Computed values

| Crystal | Symmetry | Functional | Result |
|---|---|---|---|
| Y4AgTe2Se | P2/m | r2SCAN+rVV10 | orbital-resolved DOS at E_F for Ag 4d (eV⁻¹ per Ag atom) 0.046; orbital-resolved DOS at E_F for Y 4d (eV⁻¹ per Y atom) 0.90; orbital-resolved DOS at E_F for Te 5s (eV⁻¹ per Te atom) 0.005; orbital-resolved DOS at E_F for Te 5p (eV⁻¹ per Te atom) 0.12; orbital-resolved DOS at E_F for Se 4p (eV⁻¹ per Se atom) 0.054 |
| tetragonal Zr₄PdGa | I422 | r²SCAN | average volume per atom 20.2 Å3/atom |